First-principles data

- wurtzite AlN with Ga on 4.17% of the cation sites and Y on 4.17% of the cation sites, stress-free, one quasi-random Al44Ga2Y2N48 cell: GGA-PBEsol static relative permittivity ε$_r$ normal to c at constant strain 8.70, low-frequency dielectric constant for E ∥ c, clamped cell 10.33
- free-standing (100) slab of polar orthorhombic (Pca21) HfO$_2$ with 6 cation layers, Y-doped in the outermost cation plane, 2 Hf replaced and 1 O removed per 1×2 cell of 51 Å², no adsorbates, polar axis c: LDA on r²SCAN+rVV10 geometries (remark: the same calculation in r2SCAN+rVV10 missed its lab check; the doped film is only metastable; the doped film is only metastable with the dopants in the middle) segregation energy ΔE$_{seg}$ (zero for Y at the film centre, negative = more stable) -0.632 eV per Y
- C-doped Ru(0001)/bcc Ta(110) coincidence interface, A = 0.76 nm² per solute, coincidence lattice of 6:5 surface meshes, azimuthal rotation 19.5°, Ta strained by 0.2% and -1.8%: RPBE (remark: the same calculation in r2SCAN missed its lab check; an idealized interface, with no sites tried inside the Ta; the conductor would break within itself first) effect of solute on work of separation, per solute atom, Rice-Wang (positive = cohesion-enhancing, negative = embrittling), Ta-side fracture surface carrying the solute -1.04 eV
- W adatom on free-standing monovacancy graphene (one C atom missing): HSE06+rVV10 on r²SCAN+rVV10 geometries (remark: not checked against measurements; leaving the opening costs more) out-of-plane migration barrier through the layer from the landing site 4.35 eV
- clean Mo(110), reaction C4H10N* → C4H8 + NH2* at a full inhibitor layer of butylamine (bound by BuNH2 → C4H10N* + ½ H2; 5.9 per nm²), A = 1.54 nm² per cell: optB88-vdW//r²SCAN+rVV10 (remark: r2SCAN+rVV10 missed its lab check on layers' densities and losses) reaction energy to the adsorbed products 1.04 eV, reaction energy ΔE, products fully separated 1.62 eV, by-product desorption energy 0.58 eV
- aqueous [IrCl(OH)(H2O)4]⁺, octahedral, singlet: ωB97M-V/SMD//B3LYP-D4 with 12 explicit outer waters total IAO charge of the explicit outer hydration shell 0.39 e
- H interstitial in an amorphous Ga-Zn mixed oxide (Ga:Zn = 1:2 by moles of metal): HSE (remark: a learned potential made the glass; the activation energy is too high, to judge by measurements) σ(E$_m$) for long-range migration from the deepest site, over samples, q = +1 0.12 eV
- iridium (Fm$\bar{3}$m), B interstitial, B at the most stable site, with 6 Ir neighbors, α-rhombohedral boron reference: PBEsol on rescaled r²SCAN geometries (remark: the same calculation in r2SCAN missed its lab check on heats of solution) solution energy without ZPE correction 1.06 eV